Calculated properties

According to HISS, bismuth-site indium (In_Bi) in La₄Bi₂AsN₂ (C2/m) (1/6 substitution) has a mean density of states in a window of roughly ±0.4 eV centred on EF of 0.151 states/eV per atom.
At the PBEsol+DMFT level, CuTa₂O₆ (P1̄) (remark: not the ground state) shows a largest local d moment surviving at long times in the paramagnet of 0.878 Bohr magnetons and a highest instantaneous on-site magnetic moment of the d electrons of 0.953 Bohr magnetons.
According to HSE03, the (101) surface plane of Sc₅PtAu₄ (P4/mmm) (film 13.2 angstroms in thickness) has a mean density of states in a window of roughly ±0.2 eV centred on EF of 0.516 states/eV per atom.
At the SevenNet-l3i5 (machine-learned potential) level, Mn₃Fe₄ (I4mm) shows an elastic stiffness coefficient c44 of 143.3 GPa, a Poisson's ratio (Hill) of 0.374, a polycrystalline longitudinal sound velocity of 7.330 km s⁻¹, a polycrystalline transverse sound velocity of 3.292 km s⁻¹ and a θD^el of 493.0 K.